Compound  Symmetry  System  Method  Result
marshite (copper monoiodide)  -  (110) surface plane, 14.8 Å thin film  SevenNet-l3i5 (machine-learned potential)  surface energy per unit area 0.10 J/m²
GST-124  R-3m  -  PBEsol  average volume per atom 28.8 Å³ per atom